First-principles data

crystal, space group, method, result
K3MnBr5, I4/mcm, r2SCAN+U+rVV10, average partial charge on potassium by Bader partitioning 0.86 e; average partial charge on manganese by Bader partitioning 1.29 e; average partial charge on bromine by Bader partitioning -0.77 e
hexagonal SrMg6Ga4, P-6m2, DFT-r2SCAN, heat of formation -0.24 eV per atom